Within r2SCAN, the (111) NTi surface (space group Fm-3m) (N atom 2.13 Å beneath the outermost atom on one side of a stepped slab, thickness 17.1 Å, in-plane cell 5.98 Å × 5.98 Å, cell angle 60°) (remark: r2SCAN probably overstates the clean faces' magnetism) is found to have a Bader charge of -2.08 e and a shortest N-Ti distance of 2.116 Å.
Within r2SCAN, the (110) surface of Si (space group Fd-3m) (19.2 Å slab, with a stepped cut in a cell of 7.69 × 10.88 Å, on one of the slab's two faces, for the outermost Si atom) is found to have a Bader charge of 0.18 e, a shortest Si-Si distance (the lower of its 2 distinct values) of 2.293 Å and a shortest Si-Si distance (the higher of its 2 distinct values) of 2.295 Å.